compound, system, method, remark, "log10 of the fractional coverage of physisorbed or chemisorbed intact molecules in equilibrium with the gas at 250 °C, not counting reactions"
"Cu2O(100) with 5.6 bridging OH per nm² (a model of copper's native oxide), carrying the product of O-H* + RuCpEt(CO)2 → O-RuEt(CO)2* + CpH", "H2 adsorbed, 1.43 nm² cell, gas at 10 Pa", transition-state theory on r²SCAN+rVV10, not checked against measurements; the precursor's own reaction is doubtful, -7.5